* trigonal Nb3VSi2C2 (P3m1): SevenNet-0 (machine-learned potential) lowest optical phonon at the zone centre (negative if imaginary) 78.65 cm⁻¹
* orthorhombic Ba2PtO4 (Pbam): HSE06 hybrid DFT lowest optical phonon at the zone centre (negative if imaginary) 54.52 cm⁻¹
* tetragonal AuCu2AsTe4 (I-42m), at the lattice parameters of AgCu2AsTe4: PET-OMat-S (machine-learned potential) lowest optical phonon at the zone centre (negative if imaginary) 38.04 cm⁻¹
* tetragonal ScPdCuGe2 (I-4m2), -1.2% (001) biaxial strain: r2SCAN meta-GGA lowest optical phonon at the zone centre (negative if imaginary) 99.59 cm⁻¹
* LaPd4Ag2 (I4/mmm): DFT (PBEsol) lowest optical phonon at the zone centre (negative if imaginary) 63.58 cm⁻¹, resistivity from phonons at 300 K (in the basal plane) 17.93 μΩ cm, resistivity from phonons at 300 K (along c) 18.96 μΩ cm, electron-phonon coupling constant λ 0.220, electrons' mean free path at 300 K 11.39 nm
* CdZn3S3Se (R3m), +3% shear strain between [0001] and [11-20]: HSE06 hybrid DFT lowest optical phonon at the zone centre (negative if imaginary) 42.99 cm⁻¹
* tetragonal Zr3In2Si (P4/mmm): PET-OMat-S (machine-learned potential) lowest optical phonon at the zone centre (negative if imaginary) 59.90 cm⁻¹
* monoclinic LuNbO4 (lutetium niobate) (P2/c): r2SCAN meta-GGA lowest optical phonon at the zone centre (negative if imaginary) 111.6 cm⁻¹, mean lattice thermal conductivity at 300 K 5.733 W/(m K), mean lattice thermal conductivity at 300 K with a single isotope of each element 5.735 W/(m K)
* ScInN2 (Pmmn): PET-OMAD-S (machine-learned potential) lowest optical phonon at the zone centre (negative if imaginary) 115.4 cm⁻¹, mean lattice thermal conductivity at 300 K 10.31 W/(m K), mean lattice thermal conductivity at 300 K with a single isotope of each element 10.32 W/(m K)
* cubic MgLaScCd (F-43m): DFT (PBEsol) lowest optical phonon at the zone centre (negative if imaginary) 100.5 cm⁻¹
* rhombohedral LiCaRuGa3 (R3m): r2SCAN meta-GGA lowest optical phonon at the zone centre (negative if imaginary) 114.5 cm⁻¹
* orthorhombic MgRuGa (Pmmm), +2.4% biaxial strain parallel to (100), zero out-of-plane strain: DFT (PBEsol) lowest optical phonon at the zone centre (negative if imaginary) 138.6 cm⁻¹
* cubic BaSnF6 (barium hexafluorostannate) (Fm-3m), +0.8% (001) biaxial strain: HSE06 hybrid DFT lowest optical phonon at the zone centre (negative if imaginary) 31.80 cm⁻¹
* trigonal Hf4Si2CN (P-3m1): PET-MAD-S 1.6 (machine-learned potential) lowest optical phonon at the zone centre (negative if imaginary) 62.47 cm⁻¹
* Ru7Pt (Fmm2): DFT (PBEsol) lowest optical phonon at the zone centre (negative if imaginary) 128.2 cm⁻¹, electron-phonon coupling constant λ 0.468, electrons' mean free path at 300 K 6.110 nm
* orthorhombic BaTiF6 (barium hexafluorotitanate) (Cmme), at the lattice parameters of BaZrF6: HSE06 hybrid DFT lowest optical phonon at the zone centre (negative if imaginary) -216.3 cm⁻¹
* rhombohedral Pb3Zn2Te5 (R3m): r²SCAN+rVV10 lowest optical phonon at the zone centre (negative if imaginary) 17.68 cm⁻¹
* MnPdNi4 (F-43m): r2SCAN meta-GGA (remark: doubtful) lowest optical phonon at the zone centre (negative if imaginary) 58.95 cm⁻¹
* monoclinic InGa2Al3As4Sb2 (Cm), +3% uniaxial strain parallel to [100]: DFT (PBEsol) lowest optical phonon at the zone centre (negative if imaginary) 41.71 cm⁻¹
* orthorhombic Ca3MgF8 (Immm), at the lattice parameters of MgCd3F8: DFT (PBEsol) lowest optical phonon at the zone centre (negative if imaginary) 33.21 cm⁻¹, mean electronic relative permittivity 2.137, long-wavelength refractive index (mean over directions) 1.462
* trigonal ZrTi3Sb2P2 (P3m1): r2SCAN meta-GGA lowest optical phonon at the zone centre (negative if imaginary) 95.81 cm⁻¹
* cubic YScF6 (Fm-3m): r2SCAN meta-GGA lowest optical phonon at the zone centre (negative if imaginary) 12.77 cm⁻¹
* GeSi2 (I41/amd): DFT (PBEsol) lowest optical phonon at the zone centre (negative if imaginary) 97.53 cm⁻¹, mean lattice thermal conductivity at 300 K 57.80 W/(m K), lattice thermal conductivity across the c axis at 300 K 64.71 W/(m K), mean lattice thermal conductivity at 300 K with a single isotope of each element 65.93 W/(m K)
* Zn5CdTe6 (P31m): r2SCAN meta-GGA lowest optical phonon at the zone centre (negative if imaginary) 39.31 cm⁻¹, mean electronic relative permittivity 7.622, long-wavelength refractive index (mean over directions) 2.761
* tetragonal K5AuO2Te (P4/mmm): HSE03+SOC lowest optical phonon at the zone centre (negative if imaginary) 60.21 cm⁻¹
* hexagonal Zr2Sn (P6_3/mmc): DFT (PBEsol) lowest optical phonon at the zone centre (negative if imaginary) 69.77 cm⁻¹
* cubic Mn3Co (Pm-3m): PET-OMat-S (machine-learned potential) lowest optical phonon at the zone centre (negative if imaginary) 196.4 cm⁻¹
* NbPtCu2 (P4/mmm): SevenNet-l3i5 (machine-learned potential) (remark: doubtful: it relaxed to a cell whose proportions differ from the given one's by over 8%) lowest optical phonon at the zone centre (negative if imaginary) -63.56 cm⁻¹
* Zn2Cd3SSe4 (Imm2), +1.5% biaxial strain in the (001) plane, other dimensions held: DFT (PBEsol) lowest optical phonon at the zone centre (negative if imaginary) 39.37 cm⁻¹
* 3R-tantalum diselenide, at a pressure of 6 GPa: r²SCAN+D3(BJ) lowest optical phonon at the zone centre (negative if imaginary) 151.7 cm⁻¹
* rhombohedral Cd2Mg5Se7 (R3m): r2SCAN meta-GGA lowest optical phonon at the zone centre (negative if imaginary) 22.11 cm⁻¹
* AcZn2PN4 (I-42m): PET-MAD-S 1.6+D3(BJ) (machine-learned potential) lowest optical phonon at the zone centre (negative if imaginary) 145.1 cm⁻¹